Calculated properties

Compound, Symmetry, Theory, Theoretical band gap [eV]
monoclinic SnGe2F8, P2_1/c, r²SCAN+rVV10, 4.3